Crystal	System	Functional	Remark	Result
clean TiN (100) facet	(1-ethyl-1,4-cyclohexadiene)(ethylbenzene)ruthenium adsorbed on a full inhibitor layer of butanal (bound by butanal → C4H7O* + ½ H2; 5.6 per nm²), less one molecule per cell,, 1.78 nm² of surface per supercell	r2SCAN+rVV10	-	closest approach of the molecule's C to any inhibitor H atom 2.63 angstrom; height of the precursor Ru atom above the topmost heavy atom of the undisturbed layer 1.5 angstrom; net Bader charge of the adsorbed molecule 0.01 e
W(110) (clean surface)	Mo(CO)6 adsorbed on a full inhibitor layer of butyltrihydroxysilane (bound by Si(nBu)(OH)3 → SiC4H11O3* + ½ H2; 5.4 per nm²), 1.48 nm² of surface per supercell	r2SCAN+rVV10	-	closest approach of the molecule's C to any inhibitor H atom 2.73 angstrom; height of the precursor Mo atom above the topmost heavy atom of the undisturbed layer 2.5 angstrom; net Bader charge of the adsorbed molecule -0.10 e
a-HfO2 (6.7 OH/nm²)	methoxo(methyl)bis(methylcyclopentadienyl)hafnium adsorbed on a full inhibitor layer of butanethiol (bound by BuSH + OH* → C4H9S* + H2O; 3.3 per nm²), less one molecule per cell,, 1.19 nm² of surface per supercell	r2SCAN+rVV10	one patch of a glass that a learned potential made	closest approach of the molecule's C to any inhibitor H atom 2.54 angstrom; height of the precursor Hf atom above the topmost heavy atom of the undisturbed layer 1.7 angstrom; net Bader charge of the adsorbed molecule 0.01 e
Co(0001) (clean surface)	tricarbonyl(trimethylenemethane)ruthenium adsorbed on a full inhibitor layer of acetic acid (bound by AcOH → C2H3O2* + ½ H2; 6.8 per nm²), less one molecule per cell,, 1.47 nm² of surface per supercell	r2SCAN+rVV10	-	closest approach of the molecule's C to any inhibitor H atom 2.68 angstrom; height of the precursor Ru atom above the topmost heavy atom of the undisturbed layer 2.5 angstrom; net Bader charge of the adsorbed molecule -0.02 e